First-principles data

HISS+SOC run on Ba2PN3 (P-1), (001) slab, film thickness 6.3 Å (remark: doubtful: it includes the strain energy of another functional's geometry) finished: surface energy = 0.73 J/m²
r2SCAN run on intermetallic TiPt (Pnma), (010) slab, film thickness 8.9 Å (remark: doubtful: it includes the strain energy of another functional's geometry) finished: surface energy = 2.15 J/m²
PET-MAD-S 1.6 (machine-learned potential) run on ordered Hf0.5Zr1.5Pd (P4mm), (110) slab, film thickness 9.3 Å finished: surface energy = 1.88 J/m²
r2SCAN run on intermetallic YPt2Cu (I4/mmm), (100) slab, film thickness 6.1 Å finished: surface energy = 1.60 J/m²
PBEsol run on intermetallic TiNi3 (I4/mmm), (100) slab, film thickness 3.5 Å finished: surface energy = 2.69 J/m²
PBEsol run on IrAgGe2 (Pmn21), (100) surface, 7.4 Å film finished: surface energy = 1.00 J/m²
LDA run on CaCuAs (calcium copper arsenide) (I41md), (110) slab, film thickness 5.8 Å (remark: doubtful: it includes the strain energy of another functional's geometry) finished: surface energy = 1.08 J/m²
PET-OMat-S (machine-learned potential) run on YScTe (yttrium scandium telluride) (P4/nmm), (100) slab, film thickness 8.4 Å finished: surface energy = 0.83 J/m²
HSE06 run on ZnMoF6 (R-3), (11-20) surface, 10.4 Å film (remark: doubtful: it includes the strain energy of another functional's geometry) finished: surface energy = 0.55 J/m²
PBEsol run on Ni3Te2Se4 (C2/m), (010) slab, film thickness 7.3 Å finished: surface energy = 0.73 J/m²
optPBE-vdW run on intermetallic ZrNiCuAl (P-6m2), (11-20) slab, film thickness 10.3 Å (remark: doubtful: it includes the strain energy of another functional's geometry) finished: surface energy = 1.91 J/m²
PBEsol run on HfNb4N5 (I4/m), (100) surface, 3.5 Å film finished: surface energy = 1.87 J/m²